Computed values

At the r²SCAN level, LaNbMoAl4 (I-4m2) shows a volume of 18.8 Å³ per atom.